First-principles data

* Sr2TiNbO6 in P4/mmm, -1.6% biaxial strain in the (110) plane: MACE-MPA-0 (machine-learned potential) total energy per atom referenced to zero strain 6.635 meV atom⁻¹, mean in-plane normal stress in the tension-positive convention -5.268 GPa